[DFT (PBE)] La₂IrSi (space group Pmn2₁): E_f = -0.73 eV atom⁻¹
[r²SCAN+rVV10] Bi₃Sb (space group R3m): E_f = 0.00 eV atom⁻¹
[r²SCAN+U] Sr2CrO3 (space group Cmcm): E_f = -2.67 eV atom⁻¹
[DFT (r2SCAN)] Ge-fresnoite (barium titanium germanate) (space group P4bm): E_f = -2.70 eV atom⁻¹
[DFT (r2SCAN)] TaNiPt (space group P3₁12): E_f = -0.54 eV atom⁻¹
[DFT (PBE)] LaZnBiO (space group P4/nmm): E_f = -1.64 eV atom⁻¹
[r²SCAN+rVV10] V₄S₉Br₄ (space group P4/nmm): E_f = -0.90 eV atom⁻¹
[hybrid DFT (HSE06)] hafnium tungstate (space group P3̄m1): E_f = -2.53 eV atom⁻¹
[DFT (r2SCAN)] Li₃MgOsO₅ (space group C2/c): E_f = -2.04 eV atom⁻¹
[DFT (PBE)] Ho₆WO₁₂ (space group R3̄): E_f = -3.35 eV atom⁻¹
[DFT (r2SCAN)] YNi₃Ga₂ (space group P6/mmm): E_f = -0.56 eV atom⁻¹
[DFT (r2SCAN)] Rb₂CdTcBr₆ (space group Fm3̄m): E_f = -1.18 eV atom⁻¹